DFT results

Calculations on monoclinic BeAl2SiP4 (Pc, No. 7) (carriers: holes) with a model fitted to full electron-phonon transport (PBEsol, on bands fitted to HSE06's, with spin-orbit coupling) yield a maximum p-type power factor (direction-averaged, from a model fitted to full matrix elements) of 19 μW/(cm K²).